Simulation summary

Compound, Case, Functional, Remark, Result
gaseous ZnMe(SiCl3), name: methyl(trichlorosilyl)zinc, binary-encounter-Bethe (BEB) theory on Hartree-Fock orbitals with an ωB97M-V threshold, not checked against measurements, total electron-impact ionization cross section at 70 eV 17.4 Å²; total electron-impact ionization cross section at 100 eV 16.8 Å²; total electron-impact ionization cross section at 200 eV 13.3 Å²; total electron-impact ionization cross section at 500 eV 7.94 Å²; total electron-impact ionization cross section at 1000 eV 4.89 Å²
delta-NTi, "C–vacancy pair moving on the N sublattice, path: the lowest for long-range travel", PBEsol, not checked against measurements, migration barrier 4.39 eV
otherwise hydrogen-terminated Si(001) 2x1 surface, "reaction Si3H8(g) → Si2H5* + SiH3* (dissociative adsorption) at neighbouring atoms of two dimers in one row (bare Si and bare Si), A = 2.36 nm² per surface cell", rev-vdW-DF2//r²SCAN+rVV10, r2SCAN+rVV10 missed its lab check on barriers, activation barrier (from the adsorbed state) 0.15 eV; transition-state energy (relative to the separated reactants) -0.42 eV; reverse barrier 2.42 eV; overall barrier (largest rise from any state to a later one) 0.15 eV
reaction SiFBr(g) + e⁻ → SiBr⁺(g) + F⁻(g) + e⁻, -, r²SCAN-D4//ωB97X-D3(BJ), not checked against measurements, thermochemical threshold energy at 0 K 10.31 eV
amorphous oxide with a metal composition of In:Ga:Zn = 1:1:2, "O atom (bonded to 1 Ga and 3 Zn; 2.73 Å from the defect) at an O vacancy holding one H (charge -1; as H on metal; the missing O was bonded to 1 In and 2 Zn; nearest metals Zn at 1.6 Å, Zn at 1.9 Å, In at 2.0 Å, Zn at 3.0 Å and Zn at 3.1 Å)", r2SCAN, "not checked against measurements; a learned potential made the glass; it may ionize in a larger cell; metals trap two of the electrons, and in HSE06 such forms are almost never as stable as charge +1; without the cell's charged background, about 0.2 eV higher per unit of positive charge; with the core hole its sign may differ", initial-state O 1s binding-energy shift (relative to its element's mean in the defect-free film) 0.39 eV; initial-state O 1s binding-energy shift (relative to the same atom without the defect) 0.04 eV
the gas-phase reaction ZrH4 + NH3 → ZrH3(NH2) + H2, -, r²SCAN-D4//PBE0-D3(BJ), not checked against measurements, reaction enthalpy at 298 K -136.6 kJ/mol
gas-phase dissociation Si(NMe2)2(OMe) → Si(NMe2)(OMe) + NMe2, -, ωB97M-V//ωB97X-D3(BJ), not checked against measurements, bond dissociation energy at 0 K 1.73 eV
yttrium- and germanium-doped Pca2_1 ZrO₂ with the two dopants on 12.5% and 6.25% of the cation sites respectively and 3.12% of the O sites vacant for charge compensation, "unstressed, one Zr₂₆Y₄Ge₂O₆₂ special quasi-random structure, single-domain, long axis labelled 1, positive 3 along the polarization relative to the fluorite parent phase", LDA, not checked against measurements; the polar phase is strongly distorted, elastic constant C11 319 GPa; elastic constant C22 379 GPa; elastic constant C33 354 GPa; elastic constant C23 126 GPa; elastic constant C13 110 GPa; elastic constant C12 134 GPa